First-principles data

SSi2Ti6 (space group P-62m) was studied in r2SCAN meta-GGA, where its formation energy equals -0.88 eV per atom.